Computed values

tetragonal uranium diarsenide [P4/nmm] by DFT (LDA) => spin magnetic moment of U 1.18 μ_B [experimental value: ordered moment = 1.61 μB (for U, neutron diffraction)]
tetragonal uranium disilicide [I4_1/amd] by HSE06+D3 => spin magnetic moment of U 2.23 μ_B
UO [Fm-3m] by rVV10 => spin magnetic moment of U 1.63 μ_B